Computed values

ionizing collision of an electron with a free BCl3(AsH3) molecule producing BCl2(AsH3) + Cl⁺ + 2e by ωB97M-V//ωB97X-D3(BJ) (remark: not checked against measurements) => thermochemical threshold energy at 0 K 17.69 eV
gas-phase electron-impact dissociative ionization e + YCl3(C2H4) → YCl3⁺ + C2H4 + 2e by ωB97M-V//ωB97X-D3(BJ) (remark: not checked against measurements) => thermochemical threshold energy at 0 K 11.41 eV